First-principles data

At the r2SCAN molecular dynamics level, the recoil ejection of O from the surface of fluorinated monoclinic ZrO2(001), with 7.5 bridging F per nm² (O atom 0.22 Å below the topmost atom, with 2 O-Zr bonds to the surface, 10.43 eV recoil along the outward surface normal, 1.07 nm² cell, 0 K, single trajectory) shows a potential energy change at 4.94 fs of 1.84 eV, a potential energy change at 10.75 fs of 5.02 eV, a potential energy change at 16.94 fs of 6.76 eV, a potential energy change at 25.94 fs of 7.86 eV, a potential energy change at 36.87 fs of 8.62 eV and a potential energy change at 49.99 fs of 9.06 eV.